DFT results

1. tetragonal AgHg2GaS4 (I-42m), -1% biaxial strain parallel to (001): r²SCAN+SOC energy relative to the unstrained cell 0.750 meV/atom, mean in-plane stress, positive in tension -0.512 GPa
2. orthorhombic Sr2CoO3 (Immm): DFT (PBEsol) longitudinal speed of sound in a polycrystal 5.822 km/s, transverse speed of sound in a polycrystal 3.316 km/s, elastic Debye temperature 457.3 K